First-principles data

Calculations on an O atom (bonded to 3 In; 3.61 Å from the defect) at interstitial H (charge -1; as a hydroxyl; nearest metals Ga at 2.4 Å, Zn at 2.5 Å, Zn at 2.5 Å, Zn at 2.9 Å and Ga at 3.1 Å) in low-density a-InGaZnO4 (ρ = 5.53 g/cm³) with LAK on r2SCAN geometries (remark: such values missed their lab check; a learned potential made the glass; it may ionize in a larger cell; metals trap two of the electrons, and in HSE06 such forms are almost never as stable as charge +1; includes a lasting rearrangement of the glass) yield a ¹⁷O quadrupolar coupling constant C_Q of 3.37 MHz.